When SrZn2Ge2 (strontium zinc germanide) (I4/mmm) (biaxial ε∥ = +1%, (001) plane) is calculated with r²SCAN, the lattice strain perpendicular to the (001) planes is -0.852 %.
We ran GGA-PBE on Cd2ZnS3 (cadmium zinc sulfide) (I-4m2) (biaxial ε∥ = -1.5%, (001) plane) and found that its lattice strain perpendicular to the (001) planes is 1.917 %.
We ran r²SCAN on TaN (tantalum nitride) (I4_1md) (biaxial ε∥ = +2%, (001) plane) and found that its lattice strain perpendicular to the (001) planes is -0.871 %.
We ran GGA-PBEsol on MnFe2Pd2Ni7 intermetallic (P4mm) (biaxial ε∥ = +1%, (001) plane) and found that its lattice strain perpendicular to the (001) planes is -1.207 %.
We ran GGA-PBEsol on Fe9CoPd2 intermetallic (P4/mmm) (biaxial ε∥ = +1.5%, (001) plane) and found that its lattice strain perpendicular to the (001) planes is -2.334 %.
We ran GGA-PBEsol on NaBiS2 (sodium bismuth sulfide) (I4_1/amd) (biaxial ε∥ = -1%, (001) plane) and found that its lattice strain perpendicular to the (001) planes is 0.449 %.
When ordered Hf0.5Zr0.5O2 (P-4m2) (biaxial ε∥ = -0.75%, (001) plane) is calculated with GGA-PBE, the lattice strain perpendicular to the (001) planes is 0.331 %.
We ran r²SCAN on ordered In0.75Ga0.25Te (I422) (biaxial ε∥ = +3%, (001) plane) and found that its lattice strain perpendicular to the (001) planes is -1.260 %.
We ran GGA-PBEsol on PtAgCuAl intermetallic (Pmmm) (biaxial ε∥ = -1%, (001) plane) (remark: doubtful) and found that its lattice strain perpendicular to the (001) planes is 1.220 %.
When RhCuAl2 intermetallic (P4mm) (biaxial ε∥ = +1%, (001) plane) is calculated with GGA-PBE (remark: doubtful), the lattice strain perpendicular to the (001) planes is -0.760 %.
When ordered Mg0.5Zn0.5F2 (Cmmm) (biaxial ε∥ = -1.5%, (001) plane) is calculated with LDA (remark: doubtful), the lattice strain perpendicular to the (001) planes is 1.340 %.
When rutile NiF2 (biaxial ε∥ = -1.2%, (001) plane) is calculated with GGA-PBEsol, the lattice strain perpendicular to the (001) planes is 1.136 %.
When Ag3In3Bi2 intermetallic (Pm) (biaxial ε∥ = +2%, (001) plane) is calculated with r²SCAN, the lattice strain perpendicular to the (001) planes is -4.367 %.
When HP3-SiS2 (biaxial ε∥ = +0.75%, (001) plane) is calculated with LDA, the lattice strain perpendicular to the (001) planes is -0.890 %.
When Li4CaN2 (lithium calcium nitride) (I4_1/amd) (biaxial ε∥ = -1.2%, (001) plane) is calculated with GGA-PBEsol, the lattice strain perpendicular to the (001) planes is 0.591 %.
We ran GGA-PBEsol on NbAs (niobium arsenide) (I4_1md) (biaxial ε∥ = -2.4%, (001) plane) and found that its lattice strain perpendicular to the (001) planes is 2.923 %.